First-principles data

When the W interstitial (Wᵢ) in monoclinic hafnium oxide (charge -3, spin 1/2, about C1 symmetry, nucleus: O with 4 Hf at 2.11 to 2.26 Å, 3.64 Å from the atom with the most spin) is calculated with DFT-HSE06 (remark: this charge is never the stable one), the net p spin on the atom (in its PAW sphere) is 0.010 electrons.

When the gas-phase reaction Si(OH)2 → Si(OH) + OH is calculated with a collision-limit estimate on r²SCAN-D4//PBE0-D3(BJ) (remark: not checked against measurements), the log10 of an upper bound on the high-pressure rate constant in s⁻¹ (200 °C) is -38.4, the log10 of an upper bound on the high-pressure rate constant in s⁻¹ (300 °C) is -28.6 and the log10 of an upper bound on the high-pressure rate constant in s⁻¹ (400 °C) is -21.7.

When the product complex of the gas-phase protolysis MoCp(CO)2(NO) + CH3OH → Mo(CH3O)(CO)2(NO) + CpH (multiplicity = 1) is calculated with ωB97X-D3(BJ), the entropy at 298 K and 1 bar relative to the separated reactants is -158.3 J/(mol K) and the total Hirshfeld charge on the first reactant's atoms is 0.21 e.

We ran DFT-r2SCAN on Au replacing Ga (Au_Ga) in beta-gallium oxide (4i site, CN = 6 (O), mean d = 2.00 Å) and found that its distance from the Au atom to its nearest neighbour, O (charge +2) is 1.99 Å, its displacement of the Au atom from the lattice site (charge +2) is 0.08 Å, its distance from the Au atom to its nearest neighbour, O (charge +1) is 2.00 Å, its displacement of the Au atom from the lattice site (charge +1) is 0.06 Å, its distance from the Au atom to its nearest neighbour, O (charge -1) is 2.09 Å and its displacement of the Au atom from the lattice site (charge -1) is 0.05 Å.

When Sc-doped layered hexagonal AlN (25% of cation sites, layers held flat) (on a wurtzite-phase (0001) template at -3% epitaxial strain, single quasirandom Al₃₆Sc₁₂N₄₈ supercell) is calculated with r²SCAN+rVV10 (remark: not checked against measurements), the energy relative to the wurtzite film is 529.9 meV per formula unit.

When the reaction B-O + H2O → B-OH + H-O of one molecule with one B-O bond in amorphous Si₃₀B₈O₇₂ (borosilicate glass, 4 B : 15 Si) (single representative site, bond length 1.37 Å, bond angle 130° at the leaving O, nearest neighbors 3 O for the attacked B and 1 B and 1 Si for the leaving O) is calculated with rev-vdW-DF2 on r²SCAN+rVV10 geometries (remark: the same calculation in r2SCAN+rVV10 missed its lab check on reaction energies; the glass is a bond-switching model), the reaction energy (from the free gas and the empty glass, negative if favourable) is -0.31 eV.

When a Zn atom (bonded to 4 O; 3.45 Å from the defect) at an O vacancy (charge +2; the missing O was bonded to 1 In, 1 Ga and 1 Zn; nearest metals Ga at 2.1 Å, Zn at 2.1 Å, In at 2.5 Å, Ga at 3.0 Å and Zn at 3.4 Å) in amorphous form of InGaZnO₄ is calculated with DFT-r2SCAN (remark: such values missed their lab check; a learned potential made the glass), the quadrupole coupling C_Q of ⁶⁷Zn is -19.2 MHz and the field-gradient asymmetry η is 0.69.

We ran ωB97M-V//ωB97X-D3(BJ) on the gas-phase dissociative ionization e⁻ + GeEtCl3 → GeEtCl2⁺ + Cl + 2 e⁻ (remark: not checked against measurements) and found that its thermochemical threshold energy at 0 K is 11.53 eV.

We ran ωB97M-V//ωB97X-D3(BJ) on gaseous WH2Cl4 (name: tetrachlorodihydridotungsten) and found that its change in the cation's energy on relaxing from the neutral's geometry (the cation is rearranged) is -2.64 eV and its change in the anion's energy on relaxing from the neutral's geometry is -0.39 eV.

When a periodically repeated stack of (001)-oriented TiO₂ and HfO₂ layers on a common anatase lattice (1 and 1 cation planes in turn, stress-free, space group C2, the ideal anatase cell's axes a ≤ b, single domain at 0 K and fixed strain) is calculated with DFT-PBEsol (remark: the same calculation in r2SCAN+rVV10 missed its lab check; the cell is polar, so this may be a frozen ferroelectric's response), the mean static permittivity is 37.5, the static permittivity normal to the layers is 23.6, the static permittivity along a is 44.3, the static permittivity along b is 44.3 and the static permittivity along c is 23.8.

We ran scalar-relativistic MP2 on an isolated pair of neutral Ga and Lu atoms (lowest electronic state found, classical scattering by the repulsive part of the potential, by centre-of-mass energy) (remark: not checked against measurements; less sure, as one determinant describes the pair poorly) and found that its momentum-transfer cross section (at 100 eV) is 4.44 Å².

We ran transition-state theory on rev-vdW-DF2//r²SCAN+rVV10 on the reaction OH* + OctSH → C8H17S* + H2O (OctSH = 1-octanethiol) on amorphous SiO₂ surface bearing 4.1 OH groups per nm² (2.90 nm² surface unit cell, gas-phase pressure of 10 Pa) (remark: not checked against measurements; one patch of a glass that a learned potential made; the slab has a lower form) and found that its Arrhenius activation energy of desorption of the gaseous product (250 °C) is 0.44 eV and its log10 of the rate constant of desorption of the gaseous product in s⁻¹ (250 °C) is 11.2.

When F on O's site in amorphous In-Ga oxide (In:Ga = 1:2) (at an O site originally bonded to Ga at 1.88 Å, Ga at 1.91 Å, Ga at 1.95 Å, Fermi level at the conduction band minimum, against ½F2 and ½O2) is calculated with HSE06 (relaxed in HSE06) (remark: a learned potential made the glass; not checked against measurements; one site in one model), the formation energy (charge +1) is -0.42 eV.

We ran DFT-PBEsol on off-center C_Al in platinum dialuminide (Fm3̄m) (remark: not checked against measurements) and found that its formation energy relative to that of C's most stable site (extreme Pt-rich limit, where a native defect costs no energy) is 2.23 eV, its formation energy relative to that of C's most stable site (extreme Al-rich limit, where a native defect costs no energy) is 4.02 eV and its formation energy relative to that of C's most stable site (chemical potentials midway between their two extremes) is 3.13 eV.

We ran RPA+rSE@PBEsol//r²SCAN+rVV10 on SiH₄ adsorption on OH- and H-covered Si(100)-2×1, one OH and one H per dimer, all OH on the same side of the row (molecular adsorption, coverage 0.85 nm⁻²) (remark: not checked against measurements) and found that its adsorption energy (negative if bound) is -0.28 eV.

When the reaction Ru(EtCp)2 → Ru(EtCp)* + EtCp* (Ru(EtCp)2 = bis(ethylcyclopentadienyl)ruthenium) at a full inhibitor layer of trichloro(propyl)silane (bound by Si(nPr)Cl3 → SiC3H7Cl2* + Cl*; 2.0 per nm²), less one molecule per cell, on bare Cu(111) (1.48 nm² cell) is calculated with optB88-vdW//r²SCAN+rVV10 (remark: not checked against measurements; the inhibitors move aside, over an unknown barrier), the reaction energy (from the separated reactants to the adsorbed products) is -0.53 eV.